{"formula": "tetragonal LaSc2Ag", "sg": "P4mm", "xc": "r2SCAN", "La 5d electron count per atom (filled states)": 2.5, "EF-referenced center of mass of the occupied La 5d partial DOS [eV]": -1.07, "La 4f electron count per atom (filled states)": 0.1, "EF-referenced center of mass of the occupied La 4f partial DOS [eV]": -0.77, "Sc 3d electron count per atom (filled states)": 1.8, "EF-referenced center of mass of the occupied Sc 3d partial DOS [eV]": -0.95}